DFT results

Compound	Symmetry	Case	Functional	Result
Mn6 N1	P3̄1m	-	PBEsol+DMFT	largest local d moment surviving at long times in the paramagnet 0.544 Bohr magnetons; maximum short-time (τ = 0) d-shell moment 2.136 Bohr magnetons; QP mass enhancement 1.723
Co1 Mo1 Ti1 W1	Imm2	under uniaxial strain of -0.5% in the [010] direction	PBEsol+DMFT	largest local d moment surviving at long times in the paramagnet 0.451 Bohr magnetons; maximum short-time (τ = 0) d-shell moment 1.728 Bohr magnetons; QP mass enhancement 1.398
Co2Pt2Cu3	C2/m	+0.75% biaxial strain in the (001) plane	PBEsol+DMFT	largest local d moment surviving at long times in the paramagnet 1.387 Bohr magnetons; maximum short-time (τ = 0) d-shell moment 1.785 Bohr magnetons; QP mass enhancement 4.347
MnPtCoSn	F-43m	-	PBEsol+DMFT	largest local d moment surviving at long times in the paramagnet 3.813 Bohr magnetons; maximum short-time (τ = 0) d-shell moment 3.916 Bohr magnetons